DFT results

formula, space group, case, functional, remark, step dipole per period along the edge (positive values lower the work function) [D]
cobalt disilicide, -, "open step along [11-2] on the (111) surface, fluorite structure, unreconstructed, terrace ending in a whole Si-Co-Si layer, one layer high, from the vicinal (132) surface with terraces 7.5 Å wide, lowest-energy edge termination in PBEsol at midway chemical potentials, whose least coordinated atom is Si with 5 neighbours, with 1 more Si atom per period than the crystal and its terraces would have", RPBE on rescaled PBEsol geometries, such dipoles came out smaller than the few measured ones, 0.265
hexagonal ruthenium, "P63/mmc, No. 194", "step along [-12-10] on the (10-10) surface, unreconstructed, terrace ending in a close pair of planes, one layer high, from the vicinal (30-31) surface with terraces 12.7 Å wide, lowest-energy edge termination in PBEsol, whose least coordinated atom is Ru with 8 neighbours", r2SCAN+rVV10 on rescaled PBEsol geometries, such dipoles came out smaller than the few measured ones, -0.036
cubic platinum, "Fm-3m, No. 225", "A step (close-packed, with a square microfacet) on the (111) surface, unreconstructed, one layer high, from the vicinal (557) surface with terraces 13.6 Å wide", RPBE on rescaled PBEsol geometries, "rough, as it depends on the slab's thickness; such dipoles came out smaller than the few measured ones", 0.083
cubic aluminum, "Fm-3m, No. 225", "step along [011] on the (100) surface, unreconstructed, one layer high, from the vicinal (11 -1 1) surface with terraces 15.6 Å wide", RPBE on rescaled PBEsol geometries, such dipoles came out smaller than the few measured ones, 0.065